Compound & Case & Method & Remark & Result \\
\hline
hydroxylated monoclinic ZrO$_{2}$ (-111) surface with a bridging OH density of 4.5 nm⁻² & reaction HfCl4 → HfCl3* + Cl*, 1.33 nm² surface unit cell, gas-phase pressure of 10 Pa & transition-state theory on ωB97M-V//r²SCAN+rVV10 & r2SCAN+rVV10 missed its lab check on sticking probabilities; an unconfirmed saddle; includes a rearrangement of the surface; the product can fall back, so it assumes a further step that takes 1 s; the product is barely a minimum; the saddle may be that of another motion; with estimated vibrations & log10 of the net turnover frequency in s⁻¹ at 150 °C, neglecting competing reactions -16.7; log10 of the net turnover frequency in s⁻¹ at 250 °C, neglecting competing reactions -13.5; log10 of the net turnover frequency in s⁻¹ at 350 °C, neglecting competing reactions -11.3; log10 of the net turnover frequency in s⁻¹ at 450 °C, neglecting competing reactions -9.7 \\
amorphous indium gallium zinc oxide with an atomic ratio of In:Ga:Zn = 2:1:1 & O atom (neighbours Ga at 1.89 Å (which has 4 O), In at 2.11 Å (6 O), Zn at 2.14 Å (4 O), In at 2.25 Å (6 O); 3.95 Å from the defect) at an O vacancy (charge +2; the missing O was bonded to 2 In, 1 Ga and 1 Zn; nearest metals Zn at 2.2 Å, Ga at 2.4 Å, In at 2.4 Å, In at 2.6 Å and Zn at 3.5 Å) & HSE06 on r²SCAN geometries & such values missed their lab check; a learned potential made the glass & oxygen-17 quadrupolar coupling C_Q -2.58 MHz; η$_{Q}$ 0.79 \\
amorphous In-Zn oxide (In:Zn = 5:1) & O atom (bonded to 4 In and 1 Zn; 3.44 Å from the defect) at an O vacancy holding two H (charge +2; as one H on metal and a hydroxyl; the missing O was bonded to 4 In and 1 Zn; nearest metals Zn at 2.0 Å, In at 2.3 Å, In at 2.6 Å, In at 2.7 Å and In at 2.8 Å) & HSE06 on r²SCAN geometries & such values missed their lab check; a learned potential made the glass & oxygen-17 quadrupolar coupling C_Q -2.13 MHz \\
the gas-phase dissociative ionization e⁻ + InF(NH2) → InF + NH2⁺ + 2 e⁻ & - & CCSD(T)//ωB97X-D3(BJ) & not checked against measurements & reaction threshold energy from thermochemistry at 0 K 11.90 eV \\